Simulation summary

DFT-PBEsol gives HgZr4N3 (space group P63/mmc, no. 194) a net magnetization of 0.00 μB per atom.